Computed values

At the MS-PBEl level, MgZrAuAg [F4̄3m, no. 216] shows a formation energy of -0.49 eV per atom.

At the r²SCAN level, YAu₂Ga₂ [I4/mmm, no. 139] shows a formation energy of -0.65 eV per atom.